Computed values

r2SCAN+U run on Rb2LaCeO4 in P2/m, #10 finished: average Rb Bader charge = 0.80 e, average La Bader charge = 2.04 e, average Ce Bader charge = 2.04 e, average O Bader charge = -1.42 e
r2SCAN meta-GGA run on SrPd4In8 in I4/mmm finished: average Sr Bader charge = 1.34 e, average Pd Bader charge = -0.68 e, average In Bader charge = 0.17 e
r2SCAN meta-GGA run on Nb5Sb4 in I4/m finished: average Nb Bader charge = 0.64 e, average Sb Bader charge = -0.80 e
r2SCAN meta-GGA run on Mg4Pd3Pt in R-3m, #166 finished: average Mg Bader charge = 1.60 e, average Pd Bader charge = -1.43 e, average Pt Bader charge = -2.09 e